Simulation summary

DFT (r2SCAN) predicts that LaCu3Ni4O12 [Im-3] has a formation enthalpy of -1.29 eV per atom.
hybrid DFT (HSE06) gives monoclinic Na2Mg3SnS6 [#12] a computed lowest direct bandgap of 2.64 eV and a density of 3.11 g cm⁻³.
r2SCAN with the RPA's correction gives a neutral vacancy on the Ti sublattice in tetragonal TiRhCu2 [#139] a V_Ti formation energy (RPA-corrected) of 2.34 eV.
hybrid DFT (HSE06) predicts that orthorhombic YBO2Se [#36] has a magnetic moment of 0.00 μ_B/atom.